First-principles data

LAK on r2SCAN geometries run on a-InGaZnO4 (low density, 4.75 g/cc), O atom (bonded to 1 In, 1 Ga and 1 Zn; 2.98 Å from the defect) at interstitial H (charge -1; as H on metal; nearest metals Ga at 1.6 Å, Zn at 2.1 Å, Ga at 3.2 Å, Zn at 3.4 Å and In at 3.7 Å) (remark: such values missed their lab check; a learned potential made the glass; usually not the lowest form at this charge) finished: NQCC C_Q for ¹⁷O = 3.36 MHz